Calculations on a (0001)-oriented surface of trigonal Pt<sub>2</sub>AuAg<sub>3</sub> (P-3m1) (21.2 Å thick layer) with vdW-DF-cx yield a work function of 4.9 eV.
With vdW-DF3-opt1, we obtain for the (110) surface of ScPt2In (Fm-3m) (9.2 Å film) a work function of 4.3 eV.
Calculations on the (11-20) surface of BaAg2 (P6/mmm) (12.0 Å film) with DFT-PBEsol yield a work function of 3.1 eV.
With DFT-PBEsol, we obtain for a (110)-oriented surface of tetragonal Mg<sub>4</sub>Au<sub>5</sub>Al (P4/mmm) (9.2 Å thick layer) a work function of 4.3 eV.
With HISS+SOC, we obtain for a (100)-oriented surface of tetragonal Y<sub>2</sub>Sb (P4/nmm) (8.8 Å thick layer) a work function of 3.2 eV.
With DFT-PBEsol, we obtain for a (110)-oriented surface of tetragonal TiV<sub>2</sub> (I4/mmm) (6.4 Å thick layer) a work function of 4.8 eV.
With DFT (LDA), we obtain for a (001) film of ZrIr2Si (about 10 Å thick (on the ordered crystal's own axes), with Ru for the outermost Ir) a work function of 4.0 eV.
Calculations on a (100)-oriented surface of orthorhombic TiVO<sub>4</sub> (Pmma) (5.7 Å thick layer) with DFT (r2SCAN) yield a work function of 4.8 eV.
Calculations on a (100) film of Sc5SiSe4 (about 9 Å thick ({310} on the underlying cubic axes), with S for the outermost Se) with DFT (LDA) yield a work function of 3.3 eV.
Calculations on the (110) surface of ScPdAuZn (F-43m) (9.0 Å film) with r²SCAN+D3(BJ) yield a work function of 4.1 eV.
With hybrid DFT (HSE06), we obtain for the (110) surface of MnCu3Al4 (P4/mmm) (10.3 Å film) a work function of 4.4 eV.
With DFT (LDA), we obtain for a (100)-oriented surface of tetragonal HfRuNiSi<sub>2</sub> (I-4m2) (3.8 Å thick layer) a work function of 4.6 eV.
With hybrid DFT (HSE06), we obtain for a (110)-oriented surface of tetragonal Ta<sub>4</sub>Mo<sub>5</sub> (I4/mmm) (6.8 Å thick layer) a work function of 4.8 eV.
Calculations on a (11-20)-oriented surface of rhombohedral Ba<sub>2</sub>PtAl<sub>2</sub> (R-3m) (6.4 Å thick layer) with DFT (LDA) yield a work function of 1.9 eV.
Calculations on a (100) thin film of CaCuP<sub>2</sub> (~10 Å thick, indexed on the ordered crystal's axes) with DFT (LDA) yield a work function of 4.1 eV.
Calculations on a (010)-oriented surface of orthorhombic Zr<sub>2</sub>Co<sub>2</sub>Al (Immm) (15.6 Å thick layer) with DFT-PBEsol yield a work function of 4.3 eV.
Calculations on the (11-20) surface of PtAu2 (P-3m1) (7.1 Å film) with hybrid DFT (HSE06) yield a work function of 5.0 eV.
With DFT-PBEsol, we obtain for the (001) surface of Sb4Se3Te3 (Immm) (10.8 Å film) a work function of 4.4 eV.
Calculations on a (001)-oriented surface of cubic HfGe (Fm-3m) (10.7 Å thick layer) with hybrid DFT (HSE06) (remark: doubtful) yield a work function of 4.4 eV.
Calculations on a (10-10)-oriented surface of hexagonal RhB (P6<sub>3</sub>/mmc) (5.8 Å thick layer) with r²SCAN+rVV10 yield a work function of 4.5 eV.
With r²SCAN-L, we obtain for a (010) thin film of Ca<sub>2</sub>Ga<sub>3</sub>Al (about 9 Å thick, orientation given in the ordered crystal's axes, with indium in place of the outermost aluminum) a work function of 3.7 eV.
With DFT-PBEsol, we obtain for a (10-10) thin film of LaPtPdIn (~8 Å thick, outermost La replaced by Y) a work function of 3.9 eV.
With r²SCAN+rVV10, we obtain for a (10-10)-oriented surface of rhombohedral Ti<sub>2</sub>Pt<sub>3</sub>Cu<sub>3</sub> (R32) (10.1 Å thick layer) a work function of 4.5 eV.
Calculations on a (001)-oriented surface of tetragonal TaAs<sub>2</sub> (I4/mmm) (8.5 Å thick layer) with DFT-PBEsol yield a work function of 4.9 eV.
Calculations on a (100)-oriented surface of tetragonal Co<sub>3</sub>Pt<sub>4</sub>Ni (I4/mmm) (3.8 Å thick layer) with HISS yield a work function of 5.1 eV.
Calculations on a (110)-oriented surface of tetragonal Sc<sub>4</sub>HfCu<sub>5</sub> (P4/mmm) (9.0 Å thick layer) with DFT-PBEsol yield a work function of 3.6 eV.
With HISS, we obtain for the (010) surface of V3C (Pnma) (13.1 Å film) a work function of 3.9 eV.
Calculations on the (111) surface of EuPd3 (Pm-3m) (4.7 Å film) with DFT (r2SCAN) yield a work function of 3.6 eV.
Calculations on a (001) thin film of LiInF<sub>3</sub> (about 13 Å thick, orientation given in the ordered crystal's axes, with thallium in place of the outermost indium) with DFT (r2SCAN) yield a work function of 6.4 eV.
With WC, we obtain for a (100)-oriented surface of tetragonal CaGa<sub>2</sub>Al<sub>2</sub> (P4/nmm) (4.3 Å thick layer) a work function of 3.9 eV.
Calculations on a (010)-oriented surface of monoclinic Zn<sub>2</sub>SnAs<sub>3</sub> (Cc) (18.3 Å thick layer) with DFT (LDA) yield a work function of 5.3 eV.
With vdW-DF2, we obtain for a (001)-oriented surface of tetragonal BaAg<sub>4</sub>As<sub>2</sub> (P4<sub>2</sub>/mnm) (8.6 Å thick layer) a work function of 3.9 eV.